Simulation summary

- additional O atom in a-W39Si23N38, arithmetic mean over the sampled cells, lowest-energy position: DFT (r2SCAN) (remark: a most stable site has a host atom moved to another place, and a lower one may have been missed; a learned potential made the glass) distance from O to the nearest host atom 1.66 angstrom, number of nearest neighbors of O 2.7